Computed values

[DFT-r2SCAN] aluminum nitride [P6_3mc], B4 structure, stretched in the [0001] direction, other stresses relaxed to a constant 2 GPa hydrostatic tension, stress and strain as increments from the hydrostatic state: shortest Al–N bond length at peak stress among bonds present in the unstrained crystal = 1.9 Å, maximum Al–N bond length at peak stress (bonds as defined in the unstrained crystal) = 2.19 Å
[PBE0-D3(BJ)] gaseous [Al(NEt2)3]2: min. d(Al-N) (central atom–ligand) = 1.812 Å, longest Al-N bond length, centre to ligand = 1.984 Å, central Al atomic charge from intrinsic atomic orbitals = 1.12 e, Bader charge of the central Al atom = 2.46 e, spacing between the two central atoms = 2.799 Å
[PBE0-D3(BJ)] gaseous Al(acnac)3, acnac: 4-methylamino-3-penten-2-onato: min. d(Al-N) (central atom–ligand) = 2.009 Å, longest Al-N bond length, centre to ligand = 2.019 Å, min. d(Al-O) (central atom–ligand) = 1.869 Å, longest Al-O bond length, centre to ligand = 1.886 Å, central Al atomic charge from intrinsic atomic orbitals = 1.18 e, Bader charge of the central Al atom = 2.56 e
[PBE0-D3(BJ)] gaseous [Al(NHMe)3]2: min. d(Al-N) (central atom–ligand) = 1.792 Å, longest Al-N bond length, centre to ligand = 1.956 Å, central Al atomic charge from intrinsic atomic orbitals = 1.20 e, Bader charge of the central Al atom = 2.48 e, spacing between the two central atoms = 2.800 Å